| crystal | space group | method | energy of formation [eV/atom] |
|---|---|---|---|
| Ta6W | #12 | r2SCAN meta-GGA | -0.03 |
| CoPt5Sb | #123 | r2SCAN meta-GGA | -0.22 |
| Pb4CdF10 | R-3m | r2SCAN meta-GGA | -2.53 |
| FrBiF6 | #148 | r2SCAN meta-GGA | -2.39 |
| Nb2Fe3Ru | #194 | r2SCAN meta-GGA | -0.08 |
| Fr2BaP2O6 | #166 | r2SCAN meta-GGA | -2.58 |
| Fe2CrO5 | #15 | r²SCAN+U | -1.78 |
| AgMnS2 | Cm | r2SCAN meta-GGA | -0.60 |
| HfZr2Ru3 | #123 | r2SCAN meta-GGA | -0.77 |
| Pd4AgZn15 | P4/mmm | r2SCAN meta-GGA | -0.28 |
| Ba2UCmO6 | #225 | r²SCAN+U | -3.45 |
| Hg4GeS6 | #9 | r²SCAN+rVV10 | -0.27 |